Zn$_{3}$Hg$_{2}$S$_{5}$ (R3m, No. 160), uniaxial strain ε = -3% along [1-100]
functional: HSE
theoretical VBM–CBM gap: 1.53 eV

CS$_{2}$ (P4$_{2}$/mnm, No. 136), +2.25% biaxial (001) strain at constant perpendicular cell length
functional: DFT-LDA
remark: doubtful
hole effective mass (harmonic mean over directions): 1.097 m_e

Al3BiTe2 (I4/mmm)
functional: r²SCAN
density of states within about 0.2 eV of the Fermi energy: 0.295 states/eV per atom

Pd$_{5}$Fe$_{3}$ (P4/mmm, No. 123)
functional: MEAM (force field)
single-crystal elastic constant C44: 51.44 GPa
ν$_{VRH}$: 0.388
polycrystalline longitudinal sound velocity: 4.575 km/s
isotropic aggregate V$_{S}$: 1.960 km/s
Debye temperature (elastic): 274.0 K

InVTiC (P6$_{3}$mc, No. 186)
functional: HSE03
theoretical VBM–CBM gap: 0.00 eV

Na$_{6}$H$_{2}$ClF$_{3}$ (Cm, No. 8)
functional: HSE
lattice parameter a: 17.90 angstrom
b-axis length: 3.461 angstrom
c-axis length: 6.035 angstrom
volumetric mass density: 2.189 g/cm^3
average nearest-neighbor distance: 2.365 angstrom
lattice parameter β (conventional cell): 109.4 °

Cd$_{2}$Ba$_{3}$P$_{4}$ (C2/m, No. 12)
functional: optB88-vdW
density of states within about 0.2 eV of the Fermi energy: 0.318 states/eV per atom

Li2Bi2O2SSe (P4mm)
functional: TASK
remark: doubtful
hole effective mass (harmonic mean over directions): 0.818 m_e

GaLi$_{2}$Ba (R-3m, No. 166)
functional: vdW-DF-C09
formation enthalpy: -0.22 eV/atom

Sc4O (Cmce), +3.6% shear strain between [001] and [010]
functional: r²SCAN
average nearest-neighbor distance: 2.233 angstrom
minimum distance from Sc to its nearest neighbors: 2.213 angstrom
maximum first-shell bond length around scandium: 2.268 angstrom

AuMnSe$_{4}$ (P2/m, No. 10), parallel (FM) spin order
functional: HSE12s
theoretical VBM–CBM gap: 0.00 eV

Ti$_{2}$Al$_{2}$O$_{7}$ (C2/c, No. 15)
functional: GGA-PBEsol
conduction-band effective mass: 2.47 m_e